Calculated properties

* Cd5Zn3S7Se (P3m1, no. 156), P atom occupying a S lattice site (P_S) (site 5 of 7), 1/21 substitution: MACE-MPA-0 (machine-learned potential) substitutional energy 1.3 eV
* In6GaN7 (R-3), Ti substituting for In, 1 in 12: DFT-r2SCAN unit cell dimension a 8.639 Å, lattice constant c 7.983 Å, avg. dopant–NN distance (6 neighbors) 2.205 Å, volumetric strain based on volume per atom 0.432 %
* Sr2FeRuO6 (Fm-3m): DFT-r2SCAN net spin moment 0.8 μ_B/atom
* TlHgCl3 (Pnma, no. 62): MS1 (remark: doubtful: it includes the strain energy of another functional's geometry) formation energy from the elements -0.8 eV per atom
* PdNi5 (P-6m2, no. 187), (11-20) facet, slab thickness = 6.3 Å: HISS DOS near E_F (about ±0.2 eV) 0.154 states/eV per atom, electron spin polarization in an energy window around E_F 14.87 %, largest local spin magnetic moment μ_spin 1.041 Bohr magnetons
* MgLa2 (Cmcm), (100) surface, 7.6 Å film: v2-sregTM calculated band gap E_g 0.0 eV
* V7WMo4Pd4 (I4mm, no. 107): r²SCAN+SOC (remark: doubtful: it includes the strain energy of another functional's geometry) formation energy from the elements -0.2 eV per atom
* V8GaC4 (P-1, no. 2), neutral vanadium vacancy (Vac_V) (site 1 of 4), relative to the pure elements, supercell of 26 atoms: r²SCAN+SOC (remark: doubtful: it includes the strain energy of another functional's geometry) defect formation enthalpy ΔH_f 3.7 eV
* Pb2SnS3 (Pmmn), (001) surface, 11.8 Å film: HSEsol calculated band gap E_g 1.4 eV
* Mo4AlGeC2 (P-6m2, no. 187): DFT-PBEsol DOS near E_F (about ±0.4 eV) 0.590 states/eV per atom
* La4Ni3Sb8 (P-4m2, no. 115): DFT-HSE06 formation energy from the elements -0.9 eV per atom
* Ca3Y (P4/nmm), neutral Y vacancy, 32-atom cell: DFT-r2SCAN DOS near E_F (about ±0.4 eV) 1.199 states/eV per atom
* CoAlCl6 (C2, no. 5), 2D sheet, 2L: HISS calculated direct band gap 4.302 eV
* Al2AsSb (R-3m, no. 166), (010) facet, slab thickness = 9.5 Å: DFT-r2SCAN calculated band gap E_g 0.0 eV
* Sc5BiSe4 (Immm, no. 71), (001) facet, slab thickness = 9.7 Å: DFT-r2SCAN mean distance to the closest neighbouring atom 2.671 Å, slab thickness d between the centres of the outermost atoms 8.175 Å, smallest interatomic separation 2.588 Å
* Cu2FeAlO4 (P-3m1, no. 164), (10-10) facet, slab thickness = 4.9 Å: r²SCAN+rVV10 calculated band gap E_g 0.4 eV
* In5GaN4As2 (Cm, no. 8), neutral Li interstitial (Li_i), relative to the pure elements, supercell of 24 atoms: r²SCAN+SOC (remark: doubtful: it includes the strain energy of another functional's geometry) defect formation enthalpy ΔH_f 0.0 eV
* Hf2Ti3CN4 (I4mm), (110) surface, 4.4 Å film: r²SCAN+SOC (remark: doubtful) DOS near E_F (about ±0.2 eV) 0.419 states/eV per atom
* ScBN2 (C2/m, no. 12): DFT-r2SCAN atomic volume 9 Å3/atom
* Ti3Co2Cu3 (P-62m): SevenNet-l3i5 (machine-learned potential) (remark: doubtful: it relaxed to a cell whose proportions differ from the given one's by over 8%) elastic constant C44 55.33 GPa, ν (Hill average) 0.348, polycrystalline longitudinal sound velocity 5.536 km s⁻¹, shear sound speed (polycrystalline) 2.674 km s⁻¹, elastic Debye temperature θ_D 375.1 K
* Mg3Y4Ga (P4/mmm, no. 123), Ag atom occupying a Mg lattice site (Ag_Mg) (next to 6 Mg and 8 Y), 1/12 substitution: DFT-HSE06 substitutional energy -0.2 eV
* CuI2Br (P21/m): DFT (LDA) elastic Debye temperature θ_D 160.4 K
* AlPSe3 (C2/m, no. 12), Sn atom occupying a P lattice site (Sn_P), 1/6 substitution: r²SCAN+D3(BJ)-ATM calculated largest energy gap near the Fermi level 0.546 eV, calculated gap between the highest occupied and lowest unoccupied levels 0.000 eV
* Pb2MgCdSn2Se6 (C2): DFT-PBEsol (remark: doubtful: it relaxed to a cell whose proportions differ from the given one's by over 8%) atomic volume 25 Å3/atom
* ScIn2N3 (Immm, no. 71), (010) facet, slab thickness = 11.6 Å: r²SCAN+rVV10+SOC surface formation energy 1.3 J/m^2
* Na2HgSnSe4 (I-4, no. 82), Ag atom occupying a Hg lattice site (Ag_Hg), 1/4 substitution: DFT-r2SCAN calculated largest energy gap near the Fermi level 0.953 eV, calculated gap between the highest occupied and lowest unoccupied levels 0.295 eV
* CaAgAl6 (P4/mmm), neutral Ag-on-Ca antisite, 32-atom cell: DFT-r2SCAN avg. 1NN radial relaxation around the defect (+ outward, − inward) -0.039 Å, maximum host-atom displacement 0.211 Å
* VWMoGe6 (Fmm2, no. 42), (100) facet, slab thickness = 9.3 Å: WC (remark: doubtful: it includes the strain energy of another functional's geometry) surface formation energy 1.9 J/m^2
* LaYAgAl (F-43m, no. 216): DFT-PBEsol elastic constant C44 31.87 GPa, ν (Hill average) 0.347, polycrystalline longitudinal sound velocity 3.869 km s⁻¹, shear sound speed (polycrystalline) 1.874 km s⁻¹, elastic Debye temperature θ_D 213.9 K
* SrYAuSe3 (P21/m, no. 11): PET-OMat-S (machine-learned potential) (remark: without LO-TO splitting) highest Γ-point phonon frequency 193 1/cm
* TiWSi (Pnma, no. 62), Nb atom occupying a Ti lattice site (Nb_Ti), 1/8 substitution: DFT-PBEsol DOS near E_F (about ±0.4 eV) 0.499 states/eV per atom
* KNa2NiO2 (I4/mmm, no. 139), Sn atom occupying a Ni lattice site (Sn_Ni), 1/5 substitution: HISS net spin magnetic moment per cell 5 Bohr magnetons, largest local spin magnetic moment μ_spin 0.947 Bohr magnetons